Within DFT (PBEsol), Hf<sub>3</sub>SnO<sub>8</sub> (P-43m) is found to have a volume per atom of 11 Å3/atom.

Nb3MoS8 (R3m) was studied in r2SCAN+D3(BJ) (remark: without LO-TO splitting), where its ω<sub>max</sub>(Γ) equals 400 cm^-1.

Ti2RhPt (P4/mmm) was studied in DFT (PBEsol), where its volume per atom equals 15 Å3/atom.

Within DFT (PBEsol), Hf<sub>3</sub>C<sub>2</sub>N (P-3m1) is found to have a mean density of states in a window of roughly ±0.2 eV centred on E<sub>F</sub> of 0.160 states/eV per atom, a Hill-averaged shear modulus G<sub>H</sub> of 200.8 GPa, a Young's modulus (Voigt–Reuss–Hill average) of 478.5 GPa, a C12 of 123.6 GPa, a C13 of 131.8 GPa and a C33 of 503.9 GPa.

Within DFT (PBEsol), Ag<sub>3</sub>Ge (Pm-3m) is found to have an incompressibility of 109 GPa.

Sr<sub>3</sub>La<sub>3</sub>P<sub>3</sub>Te<sub>2</sub>Se (Cm) was studied in DFT (PBEsol), where its hole eff. mass (directional harmonic avg.) equals 0.463 m_e, its Hill-averaged shear modulus G<sub>H</sub> equals 32.44 GPa, its Young's modulus (Voigt–Reuss–Hill average) equals 80.98 GPa, its maximum zone-centre vibrational frequency of the computational cell equals 246.6 cm^-1, its mixing enthalpy with respect to R3m SrLaPSe and R3m SrLaPTe equals 8.368 meV/atom and its VRH Poisson's ratio equals 0.248.

Na<sub>2</sub>LaScTe<sub>4</sub> (P2/m) was studied in DFT (r2SCAN), where its direction-averaged optical dielectric constant equals 7.016 and its long-wavelength refractive index n<sub>∞</sub> averaged over polarisation directions equals 2.649.

Within SevenNet-l3i5 (machine-learned potential), FeAu<sub>3</sub> (I4/mmm) is found to have a volume per atom of 17 Å3/atom.

Ga<sub>3</sub>PAsSb (Imm2) was studied in PET-OMat-S (machine-learned potential), where its ΔH<sub>f</sub> equals -0.3 eV per atom.

Hf2SiGe (Pmn21) was studied in DFT (PBEsol), where its longitudinal wave speed c<sub>L</sub> in a polycrystal equals 4.944 km/s, its transverse sound velocity v<sub>t</sub> of the polycrystalline aggregate equals 2.847 km/s and its Debye temperature from elastic constants equals 364.4 K.

Within HSE06+D3, BSeCl (Amm2) (+1% [010] uniaxial strain) is found to have a calculated energy band gap of 2.9 eV.

Within rVV10, ClF (P2<sub>1</sub>/c) (at p = 3 GPa) is found to have a volume per atom of 16 Å3/atom.